1. 4H-SiC, Ag dopant on a Si site, 4H polytype, charge -1, spin 1, on the hexagonal site of Si, about C3v symmetry, nucleus: Ag with 4 C at 2.13 to 2.15 Å, part of the defect, 2.14 Å from the atom with the most spin: DD-PBE0 on HSE06 geometries (remark: transition-metal guests' couplings missed their lab check; the orbital term is left out, and may be large) ¹⁰⁷Ag dipolar hyperfine coupling T (A∥ = a_iso + 2T) 10.7 MHz
2. zinc-blende Si0.5Ge0.5, Ag dopant on a Si site, an ordered alloy, charge -1, spin 1, about C3v symmetry, nucleus: Ag with 4 Ge at 2.44 to 2.51 Å, part of the defect and with the most spin: DD-PBE0 on HSE06 geometries (remark: transition-metal guests' couplings missed their lab check; the ground state is unsure; the orbital term is left out, and may be large) ¹⁰⁷Ag dipolar hyperfine coupling T (A∥ = a_iso + 2T) 6.70 MHz